GGA-PBEsol predicts that the neutral carbon vacancy (site 1 of 3) in ordered Ta0.6Nb0.4C [Immm] (50-atom cell, chemical potentials of the pure elements) has a defect formation energy of 0.42 eV.